At the DFT (r2SCAN) level, Ti2SiGe [P-6m2] (-2.4% biaxial strain in the (0001) plane) (remark: without LO-TO splitting) shows an ω_max(Γ) of 414 1/cm.
According to GFN1-xTB (tight binding), GeSi5 [P3m1, No. 156] has an atomic volume of 22.3 Å3/atom.
According to DFT-PBE, L12 FeNi3 [Pm-3m, No. 221] (+1% uniaxial deformation along [001]) has an electronic DOS in a window of about ±0.2 eV centered on the Fermi energy of 0.711 states/eV per atom, a spin polarization near the Fermi level of -57.96 % and a maximum spin magnetic moment on a single atom of 2.842 μB. When unstrained FeNi3 (Cu3Au type (L1_2), Pm-3m) is measured, the ordered moment is 2.97 μB (for Fe, 298 K, neutron diffraction and magnetization).
At the hybrid DFT (HSE06) level, rock-salt BaSe [Fm-3m] (+2.4% biaxial strain in the (001) plane, other dimensions held) shows a calculated minimum vertical band gap of 3.267 eV. As measured, unstrained BaSe (NaCl type, Fm-3m) has a smallest direct gap of 3.66 eV (single crystal, 2 K, direct gap at X point).
According to DFT-PBEsol, VTi2HfSi4 [Pmm2, No. 25] (at 2 GPa) has an electronic DOS in a window of about ±0.2 eV centered on the Fermi energy of 0.548 states/eV per atom.
According to SevenNet-0 (machine-learned potential), TiO2-II [Pbcn] has a ΔH_f of -3.07 eV per atom. In experiments on TiO2 (phase not stated), the formation enthalpy is -939.7 kJ/mol (298.15 K).
According to DFT-PBEsol, PtRh [P4/mmm, No. 123] (-0.8% biaxial strain parallel to (110)) has a strain along the (110) plane normal of 0.888 %.
According to RPBE, CdCu2SiSe4 [I-4, No. 82] (+2.4% biaxial strain parallel to (001)) has an effective mass of electrons of 0.10 m₀.